First-principles data

MACE-MPA-0 (machine-learned potential) gives a two-dimensional crystal of molybdenum ditelluride (MoTe2) (uniaxial strain εxx = +1.5%, x ∥ shortest lattice vector) a strain-induced change in total energy of 1.298 meV atom⁻¹ and a uniaxial membrane stress (negative in compression) of 0.732 N/m.
GFN1-xTB (tight binding) predicts that Sn2GeSi (#25) ((001) in-plane biaxial strain of -1%) has a strain-induced change in total energy of 1.395 meV atom⁻¹ and a direction-averaged in-plane stress σip (positive for tension) of -0.752 GPa.